PBE predicts that orthorhombic ZrTi4N5 (No. 71) has a N(E) within ~0.4 eV of E_F of 0.429 states/eV per atom.